First-principles data

At the DFT (r2SCAN) level, hexagonal SmIrIn [P-62m] shows a G-modulus of 37 GPa and a Young modulus of 100 GPa.
At the DFT (r2SCAN) level, cubic Yb2Pa2O7 [Fd-3m] shows a G-modulus of 67 GPa and a Young modulus of 167 GPa.
According to DFT (r2SCAN), rhombohedral KBa6TaSi6F42 [R-3] has a G-modulus of 25 GPa and a Young modulus of 63 GPa.
According to r²SCAN+U+rVV10, rhombohedral Ag2Mn(CO3)2 [R-3] has a G-modulus of 13 GPa and a Young modulus of 38 GPa.
According to r²SCAN+rVV10, PbSn3O8 [P-3m1] has a G-modulus of 38 GPa and a Young modulus of 97 GPa.
At the DFT (r2SCAN) level, monoclinic CaGeSiO5 [C2/c] shows a G-modulus of 68.4 GPa and a Young modulus of 179 GPa.
At the DFT (r2SCAN) level, hexagonal Ti8CrB18 [P6/mmm] shows a G-modulus of 256 GPa and a Young modulus of 575 GPa.
According to r²SCAN+U, 2H-BaNiO3 [P63/mmc] has a G-modulus of 29 GPa and a Young modulus of 80 GPa.
According to DFT (r2SCAN), tetragonal Ge2Si [I4/mmm] has a G-modulus of 45 GPa and a Young modulus of 113 GPa.
According to DFT (r2SCAN), hexagonal TiB3O6 [P63/m] has a G-modulus of 24 GPa and a Young modulus of 56 GPa.
At the r²SCAN+rVV10 level, BiSb [R3m] shows a G-modulus of 22 GPa and a Young modulus of 56 GPa.
At the DFT (r2SCAN) level, monoclinic KInNb2B4O12 [Pc] shows a G-modulus of 26 GPa and a Young modulus of 64 GPa.
At the r²SCAN+rVV10 level, orthorhombic GeSi9 [C2221] shows a G-modulus of 56 GPa and a Young modulus of 140 GPa.
According to DFT (r2SCAN), tetragonal Pd2InAl [P4/mmm] has a G-modulus of 44 GPa and a Young modulus of 121 GPa.
At the DFT (r2SCAN) level, tetragonal PdPtSe2 [P42/m] shows a G-modulus of 31 GPa and a Young modulus of 85 GPa.
At the DFT (r2SCAN) level, orthorhombic Sc2CoGe6 [Cmce] shows a G-modulus of 62 GPa and a Young modulus of 156 GPa.
At the DFT (r2SCAN) level, Re4OsC2 [P63/mmc] shows a G-modulus of 278 GPa and a Young modulus of 683 GPa.
According to DFT (r2SCAN), RbZn3GaS5 [C2/c] has a G-modulus of 24 GPa and a Young modulus of 61 GPa.
According to DFT (r2SCAN), orthorhombic CaNiSn [Pnma] has a G-modulus of 30 GPa and a Young modulus of 80 GPa.
At the DFT (r2SCAN) level, hexagonal Ti4Au4N3 [P-6m2] shows a G-modulus of 68 GPa and a Young modulus of 182 GPa.
According to DFT (r2SCAN), NiMn3Mo2N6 [R-3m] has a G-modulus of 121 GPa and a Young modulus of 310 GPa.
According to r²SCAN+rVV10, orthorhombic NaY2Rh2O7 [Cmc21] has a G-modulus of 56 GPa and a Young modulus of 150 GPa.
According to r²SCAN+rVV10, rhombohedral Ag2SnCl6 [R-3] has a G-modulus of 10 GPa and a Young modulus of 25 GPa.
According to r²SCAN+rVV10, triclinic TlRe2O8 [P-1] has a G-modulus of 11 GPa and a Young modulus of 26 GPa.
According to DFT (r2SCAN), pyrochlore AgSbO3 has a G-modulus of 74 GPa and a Young modulus of 191 GPa.
At the DFT (r2SCAN) level, tetragonal Sn5Sb2Te8 [I4/mmm] shows a G-modulus of 25 GPa and a Young modulus of 62 GPa.
At the r²SCAN+rVV10 level, monoclinic La4YON4 [Cm] shows a G-modulus of 77 GPa and a Young modulus of 194 GPa.
According to DFT (r2SCAN), NaCuHgHfO4 [P2/c] has a G-modulus of 28 GPa and a Young modulus of 74 GPa.
At the r²SCAN+rVV10 level, Al2TiSe4 [P-3m1] shows a G-modulus of 19 GPa and a Young modulus of 48 GPa.
According to DFT (r2SCAN), orthorhombic Ta3Ga2B4 [Immm] has a G-modulus of 151 GPa and a Young modulus of 370 GPa.
At the DFT (r2SCAN) level, orthorhombic ZnRe2N4 [Pnnm] shows a G-modulus of 99 GPa and a Young modulus of 257 GPa.
At the DFT (r2SCAN) level, TiSn7O16 [Immm] shows a G-modulus of 100 GPa and a Young modulus of 259 GPa.